At the HSE06 on r²SCAN geometries level, an O atom (bonded to 2 In and 1 Ga; 3.94 Å from the defect) at an O vacancy (charge +2; the missing O was bonded to 3 In and 1 Zn; nearest metals Zn at 1.9 Å, In at 1.9 Å, In at 2.6 Å, In at 2.9 Å and In at 3.0 Å) in amorphous In-Ga-Zn oxide (In:Ga:Zn = 3:1:2) (remark: such values missed their lab check; a learned potential made the glass) shows an oxygen-17 quadrupolar coupling C_Q of 5.94 MHz. According to HSE06 on r²SCAN geometries, an O atom (bonded to 2 Ga and 1 Zn at 1.82 to 1.90 Å) in gallium zinc oxide (amorphous, 5 Ga per 1 Zn) (defect-free, quenched sample 1) (remark: such values missed their lab check; a learned potential made the glass) has an oxygen-17 quadrupolar coupling C_Q of 6.20 MHz. At the r²SCAN level, an O atom (bonded to 4 In; to 5 In without the defect; 2.90 Å from the defect) at interstitial H (charge +1; as a hydroxyl; nearest metals In at 2.6 Å, In at 2.6 Å, In at 2.9 Å, In at 3.2 Å and Ga at 3.4 Å) in amorphous In-Ga oxide (In:Ga = 2:1) (remark: such values missed their lab check; a learned potential made the glass) shows an oxygen-17 quadrupolar coupling C_Q of -2.08 MHz and an electric field gradient asymmetry parameter of 0.67. According to HSE06 on r²SCAN geometries, an O atom (bonded to 4 In; 3.29 Å from the defect) at an O vacancy holding one H (charge -1; as H on metal; the missing O was bonded to 3 In and 1 Zn; nearest metals In at 1.7 Å, In at 2.0 Å, In at 2.3 Å, In at 3.5 Å and In at 3.9 Å) in In-Ga-Zn oxide (amorphous, 10:1:1 metal atomic ratio) (remark: such values missed their lab check; a learned potential made the glass; it may ionize in a larger cell; metals trap two of the electrons, and in HSE06 such forms are almost never as stable as charge +1) has an oxygen-17 quadrupolar coupling C_Q of -2.57 MHz. According to r²SCAN with semicore states, an O atom (bonded to 2 In and 2 Zn at 2.07 to 2.24 Å) in indium zinc oxide (amorphous, 1 In per 3 Zn) (defect-free, quenched sample 2) (remark: such values missed their lab check; a learned potential made the glass) has an oxygen-17 quadrupolar coupling C_Q of -1.90 MHz. At the HSE06 on r²SCAN geometries level, an O atom (bonded to 3 In and 1 Ga; 3.04 Å from the defect) at an O vacancy holding one H (charge +1; as H on metal; the missing O was bonded to 1 In, 1 Ga and 2 Zn; nearest metals In at 1.9 Å, Zn at 2.0 Å, Zn at 2.1 Å, Ga at 2.2 Å and Ga at 3.6 Å) in In-Ga-Zn oxide (amorphous, 2:1:1 metal atomic ratio) (remark: such values missed their lab check; a learned potential made the glass) shows an oxygen-17 quadrupolar coupling C_Q of -3.05 MHz. At the r²SCAN level, an O atom (neighbours Ga at 2.00 Å (which has 5 O), Zn at 2.03 Å (5 O), Zn at 2.08 Å (4 O), In at 2.10 Å (4 O); 2.91 Å from the defect) at an O vacancy (charge +2; the missing O was bonded to 1 In, 1 Ga and 1 Zn; nearest metals In at 2.6 Å, Zn at 2.9 Å and Zn at 3.4 Å) in amorphous InGaZnO4 of low density (5.24 g/cm³) (remark: such values missed their lab check; a learned potential made the glass; includes a lasting rearrangement of the glass) shows an oxygen-17 quadrupolar coupling C_Q of -2.30 MHz and an electric field gradient asymmetry parameter of 0.52. According to r²SCAN, an O atom (bonded to 1 In and 3 Zn; 3.94 Å from the defect) at interstitial H (charge -1; as a hydroxyl; nearest metals Zn at 2.3 Å, In at 2.5 Å, In at 2.8 Å, Zn at 2.8 Å and Ga at 3.1 Å) in In-Ga-Zn oxide (amorphous, 1:1:2 metal atomic ratio) (remark: such values missed their lab check; a learned potential made the glass; it may ionize in a larger cell; metals trap two of the electrons, and in HSE06 such forms are almost never as stable as charge +1; includes a lasting rearrangement of the glass) has an oxygen-17 quadrupolar coupling C_Q of -2.88 MHz and an electric field gradient asymmetry parameter of 0.51.